Calculated properties

[DFT-r2SCAN] HfNb5MoN7 [I4mm]: density of states within about 0.4 eV of the Fermi energy = 0.367 states/eV per atom
[HSE06+D3(BJ)] NbPtS2TeSe [P1], ordered, space group P1, 80% unlike pairs: density of states within about 0.4 eV of the Fermi energy = 0.362 states/eV per atom
[DFT-r2SCAN] Sr4MgZn3 [I4/mmm]: density of states within about 0.4 eV of the Fermi energy = 0.744 states/eV per atom, total-energy difference E − E(ordered P4/mmm) = -4.604 meV/atom
[DFT (LDA)] Ti4S4Se3Te [P3m1]: density of states within about 0.4 eV of the Fermi energy = 0.411 states/eV per atom
[rVV10] C26H12Br4GaS14 [P21/m], +1.6% biaxial strain in the (001) plane, other dimensions held: density of states within about 0.4 eV of the Fermi energy = 0.058 states/eV per atom, elastic strain energy = 0.650 meV/atom, half-trace of the in-plane stress tensor (compression negative) = 0.358 GPa
[DFT-PBEsol] HT-TiPtGe, -1.5% (001) biaxial strain (remark: doubtful: the average over energy may be far from the value at the Fermi level itself, and can even change the other way): density of states within about 0.4 eV of the Fermi energy = 0.446 states/eV per atom
[LDA (VWN)] TaNb3N4 [Pmm2]: density of states within about 0.4 eV of the Fermi energy = 0.212 states/eV per atom
[DFT-HSE06] Hf2MnCo3 [P63/mmc] (remark: not the ground state): density of states within about 0.4 eV of the Fermi energy = 0.439 states/eV per atom, spin polarization near EF = -0.44 %, largest atomic spin magnetic moment = 3.417 μB
[DFT-r2SCAN] dichromium boride (Cr2B) [Fddd], under uniaxial strain of +1.5% in the [100] direction (remark: doubtful: the average over energy may be far from the value at the Fermi level itself, and can even change the other way): density of states within about 0.4 eV of the Fermi energy = 0.759 states/eV per atom
[DFT-r2SCAN] TaNb3Co8Al4 [Pm-3m]: density of states within about 0.4 eV of the Fermi energy = 0.236 states/eV per atom, spin polarization near EF = 95.11 %, largest atomic spin magnetic moment = 1.159 μB
[DFT-r2SCAN] Nb3Mo13 [Amm2], at a pressure of 5 GPa: density of states within about 0.4 eV of the Fermi energy = 0.520 states/eV per atom
[DFT (LDA)] Ba2Ni3PdP8 [P-4m2]: density of states within about 0.4 eV of the Fermi energy = 0.365 states/eV per atom
[DFT-PBEsol] Fe2Ni9As [P4/mmm], at 5 GPa: density of states within about 0.4 eV of the Fermi energy = 0.892 states/eV per atom, spin polarization near EF = -45.38 %, largest atomic spin magnetic moment = 2.840 μB, MAE per atom (> 0 for easy axis) = 0.005 meV/atom, magnetocrystalline anisotropy energy per unit volume (positive values favor an easy axis) = 0.075 MJ/m³, M_orb for the most magnetic atomic species = 0.051 μB
[r2SCAN+rVV10] InGeTe4 [Cmc21], at 1.5 GPa: density of states within about 0.4 eV of the Fermi energy = 0.465 states/eV per atom
[DFT-r2SCAN] HfZrB [C2/m]: density of states within about 0.4 eV of the Fermi energy = 0.536 states/eV per atom
[AM05] In3B5P6As2 [R3m]: density of states within about 0.4 eV of the Fermi energy = 0.209 states/eV per atom
[DFT-PBEsol] Li3PtPd8 [R-3m]: density of states within about 0.4 eV of the Fermi energy = 0.698 states/eV per atom, VRH shear modulus G = 42.98 GPa, Young's modulus (Voigt–Reuss–Hill average) = 115.7 GPa, c11 = 193.1 GPa, c12 = 82.85 GPa, c13 = 82.22 GPa
[BEEF-vdW] MnZn2Al6 [P-62c]: density of states within about 0.4 eV of the Fermi energy = 0.449 states/eV per atom, spin polarization near EF = -1.83 %, largest atomic spin magnetic moment = 1.566 μB
[DFT-PBEsol] Ti3GeN2 [P63/mmc], -1.5% (11-20) biaxial strain: density of states within about 0.4 eV of the Fermi energy = 0.447 states/eV per atom, elastic strain energy = 7.026 meV/atom, half-trace of the in-plane stress tensor (compression negative) = -6.637 GPa
[HSE12s] HfTiNi [Pnma] (remark: doubtful: the average over energy may be far from the value at the Fermi level itself, and can even change the other way): density of states within about 0.4 eV of the Fermi energy = 0.457 states/eV per atom
[DFT-PBEsol] Pt4Ni3PdAu4In4 [I4mm]: density of states within about 0.4 eV of the Fermi energy = 0.407 states/eV per atom
[MS-B86bl] Y3ZnGa2 [I4/mmm], I4/mmm order with 67% unlike pairs: density of states within about 0.4 eV of the Fermi energy = 0.557 states/eV per atom
[GAM] Ni2In [Pnma], under uniaxial strain of +0.5% in the [001] direction: density of states within about 0.4 eV of the Fermi energy = 0.780 states/eV per atom
[DFT-r2SCAN] Co4AsP3Te4 [Cm]: density of states within about 0.4 eV of the Fermi energy = 0.226 states/eV per atom
[SCAN+rVV10] Ti7W6 [R-3m]: density of states within about 0.4 eV of the Fermi energy = 1.092 states/eV per atom
[DFT-r2SCAN] Ru4SiGe [Pmn21]: density of states within about 0.4 eV of the Fermi energy = 0.784 states/eV per atom, VRH shear modulus G = 103.9 GPa, Young's modulus (Voigt–Reuss–Hill average) = 275.8 GPa, VRH Poisson's ratio = 0.327, vL (polycrystal) = 6.218 km s⁻¹, transverse wave speed cT in a polycrystalline solid = 3.153 km s⁻¹
[DFT-HSE06] UPt4B [P6/mmm] (remark: doubtful: the cells may be in different spin or electronic states, so their differences needn't come from the stated change): density of states within about 0.4 eV of the Fermi energy = 0.319 states/eV per atom, spin polarization near EF = 13.17 %, largest atomic spin magnetic moment = 2.059 μB
[DFT-PBEsol] Fe10CoPd [C2/m], -1% uniaxial strain along [010]: density of states within about 0.4 eV of the Fermi energy = 0.859 states/eV per atom, spin polarization near EF = -6.27 %, largest atomic spin magnetic moment = 2.706 μB, elastic strain energy = 0.583 meV/atom, uniaxial tensile stress (negative in compression) = -1.596 GPa
[AM05] PdSe2 [C2/m]: density of states within about 0.4 eV of the Fermi energy = 0.402 states/eV per atom
[AM05] divanadium phosphide (V2P) [Pnma]: density of states within about 0.4 eV of the Fermi energy = 0.814 states/eV per atom
[DFT (LDA)] CoNi2Sn8 [P-1]: density of states within about 0.4 eV of the Fermi energy = 0.464 states/eV per atom
[DFT (LDA)] Mo3Co4Ni5 [P4/mmm], under uniaxial strain of -2.25% in the [110] direction: density of states within about 0.4 eV of the Fermi energy = 1.268 states/eV per atom